gamma-trititanium pentoxide | HSE | m_h* in the heaviest direction 5.6 m0 | valence band DOS mass 1.0 m0 | N_V (300 K) 2.6e+19 per cm³
Mg4Pt3 [R-3m] | r²SCAN | partial DOS of Pt 5d states at E_F per eV and Pt atom 0.14
LaBi3Mn8O20 [Pm] | r2SCAN+U | m_e* (DOS) 3.7 m0 | effective density of states in the conduction band at 300 K 1.8e+20 per cm³ | energy offset of the next same-spin conduction band 0.10 eV | hole mass 12 m0 | valence band DOS mass 5.8 m0 | N_V (300 K) 3.5e+20 per cm³
Mn2C [Pbcn] | r²SCAN | J_s 1.98 T | electron spin polarisation at ε_F -27 %